DFT results

[HSE06 on r2SCAN geometries] amorphous oxide of In and Zn in the atomic ratio 5:1, O atom (bonded to 4 In at 2.07 to 2.38 Å), undefected host, quenched structure no. 4 (remark: such values missed their lab check; a learned potential made the glass): C_Q(¹⁷O) = 2.92 MHz
[r2SCAN-D4//rev-vdW-DF2] gaseous Pb2(hmds)2(OiPr)2 in the saturated vapor over solid Pb2(hmds)2(OiPr)2, molecular solid crystallizing in P1̄, primitive cell containing 1 formula unit (remark: the same calculation in rev-vdW-DF2 missed its lab check on differences between like compounds; melting and decomposition are ignored; this method overstates metal-organics' vapor pressures, on average over tenfold): mole fraction at T(P_vap = 1 Torr) = 1